Simulation summary

Lu3Ni2 in C2/m | r²SCAN | density: 10.38 g/cm³ | energy above competing phases: -1 meV/atom | cohesive energy: 4.83 eV/atom | states at Fermi level: 0.67 per eV per atom